1. Sr2Zn2BiSbF2 (P4mm): HSE effective mass of electrons 0.17 mₑ
2. ZnThN2 (Pmmn): TASK effective mass of electrons 0.30 mₑ
3. MgZn2In2Se6 (P1): PBEsol+D3 effective mass of electrons 0.10 mₑ
4. Ba3Ti2SnO9 (P-3m1): BLYP effective mass of electrons 1.39 mₑ
5. In2Ga2TeSe2S (Cm): optPBE-vdW effective mass of electrons 0.14 mₑ
6. CaAuO2 (C2/m): TASK effective mass of electrons 0.43 mₑ
7. KCdCl2Br (P4/mmm): GGA-PBEsol effective mass of electrons 0.21 mₑ
8. CsYRuH6 (F-43m): r²SCAN (remark: doubtful) effective mass of electrons 1.73 mₑ
9. BaSrPF (P4/nmm): GGA-PBEsol effective mass of electrons 0.77 mₑ
10. Y2TeH4 (R-3m): mBEEF (remark: doubtful) effective mass of electrons 0.64 mₑ
11. CuAgHgSnSe4 (I-4): HSE effective mass of electrons 0.04 mₑ
12. H6O2ICl (R3m): rVV10 effective mass of electrons 0.35 mₑ
13. CsLiZnO2 (P3m1): TM (remark: doubtful: the cell isn't fully relaxed) effective mass of electrons 0.31 mₑ
14. HgP2 (Pna2_1): GGA-PBEsol (remark: doubtful) effective mass of electrons 0.23 mₑ
15. LaH2I (R-3m): r2SCAN+D3(BJ) effective mass of electrons 1.92 mₑ
16. K3MgCdBiO6 (C2): MS1 effective mass of electrons 0.43 mₑ
17. BeCuGaTe3 (Cm): r2SCAN+SOC effective mass of electrons 0.22 mₑ
18. MgHfSiO5 (C2/c): r2SCAN+D3(BJ)-ATM effective mass of electrons 0.48 mₑ
19. Sc2Se2Te (R-3m): DFT-LDA effective mass of electrons 0.57 mₑ
20. β-SrCN2 (R-3m), external pressure of 2 GPa: rev-vdW-DF2 effective mass of electrons 0.58 mₑ
21. SnHfSi2O7 (C2): optPBE-vdW effective mass of electrons 1.19 mₑ
22. Mg3Cd2ZnO6 (Amm2): DFT-LDA effective mass of electrons 0.24 mₑ
23. ZnAlSbS (R3m): r²SCAN (remark: doubtful: the gap is so narrow that the bands may be inverted) effective mass of electrons 0.16 mₑ
24. Al4S4IClBr2 (P1): rVV10 (remark: doubtful) effective mass of electrons 0.52 mₑ